With LDA, we obtain for double perovskite strontium aluminum niobate a volume per atom of 11.3 Å³ per atom. With PBEsol, we obtain for MoAu6Zn in #123 a stiffness matrix element C13 of 147.5 GPa, a stiffness matrix element C33 of 177.0 GPa, a stiffness matrix element C44 of 37.99 GPa, a highest spin moment of any atom of 1.989 Bohr magnetons, a polycrystalline Poisson's ratio ν (Hill average) of 0.432 and a polycrystalline longitudinal sound velocity of 3.309 km s⁻¹. With SCAN+rVV10, we obtain for ZrPt2S5Se in #8 an E_f of -0.90 eV/atom. With r2SCAN, we obtain for Cs2LaAgBr6 in #225 a calculated smallest valence-to-conduction band gap at the same k-point of 3.794 eV. With PBEsol, we obtain for Y6In2GaP3 in #12 (+0.5% biaxial strain parallel to (010)) (remark: without LO-TO splitting) a highest optical phonon frequency at Γ of 312 cm-1. With PBEsol, we obtain for AgAuAs2O4 in #6 a max. Γ phonon freq. (computed cell) of 681.7 cm-1. Calculations on Rb2MgCl2Br2 in #139 with LDA+U yield a CBM effective mass of 0.35 m_e. With r2SCAN, we obtain for Pd2Cl5F3 in #8 (-3.6% biaxial strain parallel to (001)) a lowest zone-center optical phonon frequency (negative if imaginary) of 49.84 cm-1. Calculations on ZrCu5P in #123 with HSE06 yield a calculated band gap of 0.00 eV. Calculations on K3H2F in Immm with LDA yield a calculated band gap of 3.35 eV. With PBEsol, we obtain for TiSi3C4 in #38 a lowest zone-center optical phonon frequency (negative if imaginary) of 184.9 cm-1, a mean clamped-ion dielectric constant of 10.37 and an orientationally averaged refractive index in the long-wavelength limit of 3.220. With PBEsol, we obtain for Si2GeO6 in #8 a total (electronic + ionic) dielectric constant of 10.3.